We ran r2SCAN+rVV10 on FOSb (space group P2_1, #4) and found that its formation energy is -1.9 eV/atom.
We ran r2SCAN+rVV10 on Cu2KTe2 (space group I4/mmm, #139) and found that its volume is 25 Å³/atom.